Li5AgCl6 (C2/m, no. 12) by DFT-r2SCAN => electron effective mass along an axis tilted 8 degrees from [101] 0.54 m0, me*[010] 0.61 m0, electron effective mass along an axis tilted 8 degrees from [10−1] 0.68 m0
Sc2(SO3)3 (P63/m, no. 176) by DFT-r2SCAN => me* in the ab plane 4.4 m0, c-axis electron effective mass 0.82 m0